- bare TiN(100) versus amorphous Si3N4 with 4.3 NH2 and 4.3 NH per nm², initial uptake of tricarbonyl(2,3-dimethylbutadiene)ruthenium after the inhibitor pyridine (100 Pa; a full layer wherever it stays), precursor at 10 Pa: transition-state theory on rev-vdW-DF2//r²SCAN+rVV10 (no better than guessing on published processes) (remark: this method missed its lab check on sticking probabilities; first steps on ideal surfaces, not a film's selectivity; one patch of a glass that a learned potential made; the slab has a lower form; this approach missed its lab check on selectivity; uptake on TiN(100) may be too low) log10(rate on TiN(100) / rate on Si₃N₄) at 150 °C -59.9, log10(rate on TiN(100) / rate on Si₃N₄) at 250 °C -49.0, log10(rate on TiN(100) / rate on Si₃N₄) at 350 °C -41.7